Computed values

When the gas-phase dissociative ionization e⁻ + GaMe → Ga⁺ + CH3 + 2 e⁻ is calculated with r2SCAN-D4//ωB97X-D3(BJ) (remark: not checked against measurements), the 0 K thermochemical threshold energy is 8.66 eV. We ran unimolecular rate theory on CCSD(T)//PBE0-D3(BJ) on gaseous CH3CH(CH3)CHC(CH3)CH3 (10 Pa in 100 Pa of N2) (remark: the same calculation in ωB97M-V missed its lab check on main-group rates; faster routes may be missing) and found that its upper-limit log10 k_tot (k_tot in s⁻¹), single-step unimolecular dissociation, all channels, 100 °C is -23.2, its upper-limit log10 k_tot (k_tot in s⁻¹), single-step unimolecular dissociation, all channels, 200 °C is -14.2, its upper-limit log10 k_tot (k_tot in s⁻¹), single-step unimolecular dissociation, all channels, 300 °C is -8.3, its upper-limit log10 k_tot (k_tot in s⁻¹), single-step unimolecular dissociation, all channels, 400 °C is -4.2 and its conservative (lower-bound) decomposition temperature, total one-step unimolecular rate of 0.01 s⁻¹ is 470 °C. We ran PBEsol + a Boltzmann size-effect model on D022 VNi3 (averaged over orientations, single crystal with fully diffuse surfaces) (remark: not checked against measurements; its bulk resistivity comes from a calculation that missed its lab check) and found that its ρ(295 K) of a square wire, w = h = 5 nm is 37.4 micro-ohm cm, its ρ(295 K) of a square wire, w = h = 10 nm is 25.4 micro-ohm cm, its ρ(295 K) of a square wire, w = h = 20 nm is 19.3 micro-ohm cm and its ρ(295 K) of a square wire, w = h = 50 nm is 15.8 micro-ohm cm. We ran r2SCAN on an O atom (bonded to 1 In, 1 Ga and 2 Zn; 3.59 Å from the defect) at an O vacancy (charge +2; the missing O was bonded to 2 In and 2 Zn; nearest metals Zn at 1.9 Å, Zn at 2.3 Å, In at 2.3 Å, In at 3.0 Å and Zn at 3.3 Å) in amorphous InGaZnO4 with a low mass density of 4.75 g cm⁻³ (remark: such values missed their lab check; a learned potential made the glass; the structure isn't a minimum in HSE06; includes a lasting rearrangement of the glass) and found that its ¹⁷O quadrupolar coupling constant C_Q is 4.10 MHz and its quadrupolar asymmetry parameter ηQ is 0.76.